Simulation summary

| Formula | Space group | Method | Volume [Å³ per atom] |
|---|---|---|---|
| Sr$_{5}$Bi$_{6}$NiO$_{12}$Br$_{6}$ | Amm2 | r2SCAN+rVV10 | 20.3 |